1. low-cristobalite SiO2(101) (single-silanol coverage: 4.9 nm⁻²), band of the Si-O stretch of OH bonded to Si (mixed with the motion of the slab's own bonds; the higher in wavenumber of 2 such; one mode per cell) at the reacting site after the step O-H* + HfCp(NMe2)3 → O-Hf(C5H5)(NMe2)2* + HNMe2, cell area 1.6 nm²: DFT-PBEsol (remark: not checked against measurements; the product may have lower forms) IR intensity per cell from the dynamic dipole normal to the surface 24 km/mol
2. clean Si(001)-2×1, band of the torsion of BH2 bonded to Si (one mode per cell) at the reacting site after the step BH3(g) → BH2* + H* (at the two atoms of one dimer (bare Si and bare Si)), 2.4 nm² cell: rev-vdW-DF2 (remark: not checked against measurements; the product may have lower forms) IR intensity per cell from the dynamic dipole normal to the surface 0.0 km/mol
3. amorphous Al2O3 with 7.2 OH per nm², band of the bend of OH bonded to two Al (the 3rd highest in wavenumber of 6 such; one mode per cell), 1.1 nm² cell: rev-vdW-DF2 (remark: not checked against measurements; one small patch, and a learned potential made the glass) IR intensity per cell from the dynamic dipole normal to the surface 5.3 km/mol
4. (0001) surface of β-Si3N4 bearing 6.0 NH2 and 6.0 NH per square nanometer, band of the bend of CH bonded to two C and Hf (mixed with the C-C stretch of CH bonded to two C and Hf; the 3rd highest in wavenumber of 5 such; 2 modes per cell) at the reacting site after the step N-H* + HfCp(NMe2)3 → N-Hf(C5H5)(NMe2)2* + HNMe2, cell area 1.5 nm²: r²SCAN+rVV10 (remark: not checked against measurements; the product may have lower forms) IR intensity per cell from the dynamic dipole normal to the surface 11 km/mol
5. (-111) facet of monoclinic HfO2 hydroxylated to 2.3 terminal and 2.3 bridging OH sites per nm², band of the O-H stretch of OH bonded to Hf (one mode per cell) at the reacting site after the step Mo(CO)6 → Mo(CO)5* + CO, cell area 1.3 nm²: DFT-PBEsol (remark: not checked against measurements; the product may have lower forms; rough, from few k-points) in-plane infrared intensity I_x + I_y per cell 7.4 km/mol